{"compound": "monoclinic GeSi", "space_group": "#12", "method": "r2SCAN", "bulk modulus [GPa]": 79}
{"compound": "triclinic AgGaCr2O8·2H2O", "space_group": "#2", "method": "r2SCAN", "electrons per atom (filled shells, Cr 3d)": 3.9, "band centre from the valence band top (filled shells, Cr 3d) [eV]": -4.77, "electrons per atom (filled shells, O 2p)": 4.8, "band centre from the valence band top (filled shells, O 2p) [eV]": -3.61, "electrons per atom (filled shells, H 1s)": 0.3, "band centre from the valence band top (filled shells, H 1s) [eV]": -8.46}